First-principles data

* β-Si3N4 (P63/m), Hf on Si's site, neutral, averaged over directions: r²SCAN + T-matrix and Boltzmann transport (remark: this method missed its lab check; this method makes the pure crystal's conductivity far too high; a defect's relative effect may be much too large) number density of defects degrading the 300 K lattice thermal conductivity by 10% 1.3e+18 cm^-3, number density of defects degrading the 300 K lattice thermal conductivity by 50% 2.5e+19 cm^-3
* α-quartz SiO2(0001) surface at a geminal hydroxyl coverage of 9.7 nm⁻², C atom (in C12H33N4Zr; bonded to 3 H and N; one of 4 alike) of reacted Zr(NEtMe)4 (turned into C12H33N4Zr (with H from the slab, on O)), coverage 0.70 per nm²: PBEsol ΔSCF on r²SCAN+rVV10 geometries (remark: its lab check passed, but had no case like this; other products may be lower) binding energy Eb of the carbon 1s level with respect to the vacuum level of the surface without adsorbates (calibrated to one measured line) 290.64 eV
* reaction W((CH3)3CN)2(N(CH3)2)2* + H* → W((CH3)3CN)2(N(CH3)2)* + HN(CH3)2* on W(110): RPBE//rev-vdW-DF2 (remark: this method puts whole depositions too far uphill) ΔrE for separately adsorbed species -0.92 eV
* hcp Ru asymmetric 86° GB (8 -9 1 5)/(4 -3 -1 -15) with interstitial C, site ranked 80 of 84 from the most stable by a learned potential, 0.97 solute atoms per nm²: LAK + Landauer transport (remark: the same calculation in r2SCAN missed its lab check on pure metals' clean boundaries) added area-specific resistance vs. the undoped boundary 0.041 fΩ m², RA product 0.863 fΩ m², mean electron reflection probability for incidence from the (8 -9 1 5) grain 55.8 %, mean electron reflection probability for incidence from the (4 -3 -1 -15) grain 61.6 %, areal Landauer conductance 0.6797 ×10¹⁵ S/m²
* InGaZnO4 (R3m) with Hf on 6.25% of the Ga sites (7.7×10²⁰ cm⁻³), crystal with Ga and Zn in separate layers, periodic array of neutral dopants, at the undoped r2SCAN lattice, no spin-orbit coupling: TASK on r²SCAN geometries (remark: not checked against measurements) ΔE_VBM (doped minus undoped, host cores aligned) -0.030 eV, spectral weight retained by the valence band edge 96 %, hafnium character of the valence band edge 0.1 %, dopant-induced CB edge shift (host-core reference) -0.006 eV, spectral weight retained by the conduction band edge 99 %, fraction of the conduction band edge state on hafnium 0.7 %
* orthorhombic Ni2Si (Pnma), suspended (010)-oriented film, 0.18 nm in thickness,, 1 atomic layer, 300 K, current along [001]: RPBE on rescaled r²SCAN geometries (remark: not checked against measurements) G_ball/W (ΔEF = -0.2 eV) 2.20 G₀/nm, G_ball/W (ΔEF = -0.1 eV) 2.32 G₀/nm, G_ball/W (ΔEF = +0.1 eV) 3.09 G₀/nm, G_ball/W (ΔEF = +0.2 eV) 3.17 G₀/nm
* polar Pca2₁ ZrO2 containing In on 6.25% of cation sites together with compensating O-site vacancies on 1.56% of O sites, stress-free, one quasi-random Zr30In2O63 cell, uniform polarization reversal with the polar and spacer layers swapping roles: r2SCAN meta-GGA (remark: not checked against measurements) ferroelectric switching barrier 34.8 meV per formula unit, total energy change on polarization reversal with the dopant configuration frozen 9.3 meV per formula unit, Psp (half the switching charge along c) 47.7 μC cm⁻²
* hexagonal AlN (P6_3mc), N-site As at an IDB* on the (10-10) plane, charge 0: PBEsol on r²SCAN geometries (remark: not checked against measurements) E_seg at the site nearest the fault plane, negative for binding 0.084 eV, segregation energy at the lowest-energy site near the fault (negative = bound) -0.033 eV
* bare Ru(0001) versus methylated amorphous SiO2 (a model of SiOCH), with 2.8 Si-CH3 and 1.4 OH per nm², initial uptake of bis(cyclopentadienyl)ruthenium after the inhibitor bis(dimethylamino)dimethylsilane (100 Pa; a full layer wherever it stays), precursor at 10 Pa: transition-state theory on rev-vdW-DF2//r²SCAN+rVV10 (no better than guessing on published processes) (remark: this method missed its lab check on sticking probabilities; first steps on ideal surfaces, not a film's selectivity; one patch of a glass that a learned potential made; the slab may have a lower form; this approach missed its lab check on selectivity; uptake on Ru(0001) may be too high) decadic logarithm of the uptake rate ratio r(Ru(0001))/r(SiOCH) at 150 °C 17.5, decadic logarithm of the uptake rate ratio r(Ru(0001))/r(SiOCH) at 250 °C 13.2, decadic logarithm of the uptake rate ratio r(Ru(0001))/r(SiOCH) at 350 °C 10.3
* sinoite (Si2N2O), point defect Vac_{Si}, net spin 0 μB at charge 0 and 1 μB at charge -1, in a metastable form at charge 0: r2SCAN meta-GGA (remark: a lower electronic state was found; one charge is never the lowest (negative U); such values missed their lab check) Franck–Condon shift dFC in charge state 0, from the geometry of charge state -1 0.79 eV, Huang–Rhys factor in charge state 0, starting from the geometry of charge state -1 17, energy of the effective phonon mode at charge 0, 1D configuration coordinate for the 0/-1 transition 37 meV, Franck–Condon shift dFC in charge state -1, from the geometry of charge state 0 0.61 eV, Huang–Rhys factor in charge state -1, starting from the geometry of charge state 0 7.7, energy of the effective phonon mode at charge -1, 1D configuration coordinate for the 0/-1 transition 63 meV
* ZrO2:Sr (3.12 cat%) in the monoclinic P21/c phase with compensating V_O on 1.56% of sites, clamped to the polar phase's (001) plane at +2% biaxial strain, in its own lowest orientation, one quasi-random Zr31SrO63 cell: r2SCAN meta-GGA (remark: not checked against measurements) film energy relative to the polar orthorhombic phase (Pca2_1) film -66.5 meV per formula unit
* Te substitutional at the S site of freestanding single-layer 1T-HfS2: HSE06 hybrid DFT lowest-energy charge state for a mid-gap Fermi level 0.00 e, upper end of the range of stable charges 2 e, most negative stable charge state 0.00 e
* mercury–thallium neutral-atom pair in isolation, lowest electronic state found, spin-unrestricted: scalar-relativistic r²SCAN ⟨S²⟩ at 0.45 Å 0.75, ⟨S²⟩ at 0.5 Å 0.75, ⟨S²⟩ at 0.6 Å 3.75, ⟨S²⟩ at 0.7 Å 0.76, ⟨S²⟩ at 0.8 Å 0.75, ⟨S²⟩ at 0.9 Å 0.75
* polar orthorhombic (Pca21) ZrO2 with Ge on 3.12% of the cation sites and Ti on 3.12% of the cation sites, stress-free, one quasi-random Zr30GeTiO64 cell: DFT-LDA (remark: not checked against measurements) theoretical bandgap (counting any defect levels) 3.03 eV
* amorphous mixed oxide of indium, gallium and zinc in the atomic proportions 2:1:2, 9 O atoms (those within 4 Å of the defect) at interstitial H (charge -1; as H on metal; nearest metals In at 1.9 Å, In at 2.0 Å, Zn at 3.1 Å, Zn at 3.3 Å and Zn at 3.5 Å): r2SCAN meta-GGA (remark: not checked against measurements; a learned potential made the glass; usually not the lowest form at this charge; includes a lasting rearrangement of the glass; without the cell's charged background, about 0.2 eV higher per unit of positive charge) site-averaged initial-state O 1s CLBE shift relative to the same sites without the defect -0.10 eV
* self-trapped holes (a peroxide at charge +2) in amorphous In-Ga oxide (In:Ga = 1:5), on atoms within a few Å of an O site at the top of the valence band, originally bonded to Ga at 1.77 Å, Ga at 1.81 Å, Fermi level at the conduction band minimum, against the perfect film: HISS (remark: a learned potential made the glass; not checked against measurements, and a related check on crystals missed; a single hole may be bound too weakly; one site in one model) defect formation energy, q = +1 2.75 eV
* F-terminated β-Ga2O3(010) (11.6 F/nm²), reaction Ga* + 3 F* + SiI4(g) → Ga vacancy + GaF2I(g) + SiFI3(g) at a top Ga atom (originally bonded to 3 F and 2 O), 1.37 nm² cell: HSE06-D3(BJ)//r²SCAN+rVV10 (remark: r2SCAN+rVV10 missed its lab check on which materials etch; the surface is metastable, as it has a lower form) overall energy of reaction per atom etched 3.26 eV
* protonolysis reaction Ga(C2H5)3(g) + N2H4(g) → Ga(NH2NH)(C2H5)2(g) + C2H6(g): PW6B95-D3(BJ)//ωB97X-D3(BJ) (remark: the same calculation in ωB97M-V missed its lab check on activation energies) 298 K activation enthalpy for the singlet channel measured from the separated-reactant asymptote 59.7 kJ mol⁻¹
* cubic Ag (Fm-3m), point defect Pt_{Ag}: DFT (PBEsol) (remark: this method missed its lab check) relaxation volume -2.5 Å3, dE_f/dε for biaxial strain in the (111) plane, tension positive 21 meV/%, strain derivative of the defect formation energy under uniaxial tension along [100] 3 meV/%
* the aqueous cleavage of the Si-N bond of SiF3-N(SiH3)2 (a cluster model of silicon nitride) by HF, 3 further explicit waters, etchant at 1 mol/L, associative path: ωB97M-V/SMD//B3LYP-D4 (remark: this method missed its lab check) electronic energy of adduct INT3 minus the sum of the electronic energies of the isolated reactants -100.5 kJ mol⁻¹, TS4 electronic energy relative to infinitely separated reactants (Si-N bond scission) -77.1 kJ mol⁻¹, electronic energy change from the isolated reactants to the product complex -99.8 kJ mol⁻¹
* c-Si, H_{i}–C_{i} complex, charge 0, spin 1/2, about C1 symmetry, nucleus: Si with 4 Si at 2.37 to 2.44 Å, 3.34 Å from the atom with the most spin: r²SCAN on HSE06 geometries (remark: the isotropic part lacks core polarization) isotropic part of the ²⁹Si hyperfine tensor -62.3 MHz, axial component b of the ²⁹Si hyperfine tensor (A∥ = a + 2b) 3.11 MHz
* the reaction HBr* → Br* + H* on Mo(321): optB88-vdW//rev-vdW-DF2 (remark: the same calculation in rev-vdW-DF2 missed its lab check; the saddle is mainly another motion than the bond's breaking) activation energy from the adsorbed reactant 0.11 eV, saddle-point energy with respect to the gaseous reactant -0.49 eV
* aqueous cleavage of the Si-H bond of SiH(SiH3)2-H (a cluster model of silicon) by HO2⁻ (keeping its O-O bond), 3 further explicit waters, etchant at 1 mol/L, associative path: ωB97M-V/SMD//B3LYP-D4 (remark: this method missed its lab check) Δ‡G at 25 °C (greatest increase from the reactants or any preceding local minimum) 75.7 kJ mol⁻¹, log10 of the per-bond transition state theory rate in s⁻¹ at 25 °C in 1 M etchant -0.5, dilute-limit log k at 25 °C (k = second-order Eyring rate constant per bond in M⁻¹ s⁻¹) -0.5
* a-HfO2/a-In3GaZn2O8 interface with a nearby oxygen vacancy, 0.8 Å into the amorphous HfO2 from interface 1: HSE06 hybrid DFT (remark: one site in one model; one charge is only metastable; the defect moves or rebonds away from this site; a lower structure may be missing; this method missed its lab check) Fermi level above the amorphous In3GaZn2O8 VBM at which charge states +2 and 0 have equal formation energy 3.86 eV